DFT results

Au2O6Ru (C2/m) / r2SCAN / cell volume per atom 14.5 A^3/atom
Nb2O7Si (P-1) / r2SCAN / theoretical E_g 3.17 eV
RbTiCdAs2 (Cmme), no spin / r2SCAN / crystallographic density D_x 4.78 g/cm³ / cohesive energy per atom 3.10 eV per atom / Fermi-level density of states 0.684 per eV per atom
Ge3MoSr3V2 (Pmma) / r2SCAN / crystallographic density D_x 5.30 g/cm³ / E_compound − E_competing phases 83 meV atom⁻¹ / cohesive energy per atom 4.01 eV per atom / Fermi-level density of states 0.49 per eV per atom
CCl6Ho (C2/m) / r2SCAN+rVV10 / formation energy from the elements -1.48 eV per atom
BeGe2P2 (P2_1) / r2SCAN+rVV10 / cell volume per atom 18.4 A^3/atom
As5LaW2 (P2_1/m) / r2SCAN+rVV10 / magnetization M 0.00 μB/atom
GeTe4Tm2 (P1) / r2SCAN+rVV10 (remark: 4f moments left out) / magnetization M 0.00 μB/atom